reaction Ru(PhEt)(chd)* → Ru(cyclo[CH2CHCHCHCHCH])(PhEt)* + H* on Ru(10-15) precovered with 5.9 CO per nm², 1.69 nm² cell, PhEt: ethylbenzene, chd: 1,3-cyclohexadiene | harmonic transition-state theory on optB88-vdW//rev-vdW-DF2 (remark: the same calculation in rev-vdW-DF2 missed its lab check on clean surfaces' barriers; a bond is so stretched that an adsorbate may be little more than its pieces; an adsorbate's ring lies on the surface, and has nearly left its metal; may be too fast, as any rise to the separated fragments isn't counted) | log10 of the forward rate constant in s⁻¹ at 200 °C 7.9 | log10 of the forward rate constant in s⁻¹ at 300 °C 8.7 | log10 of the forward rate constant in s⁻¹ at 400 °C 9.3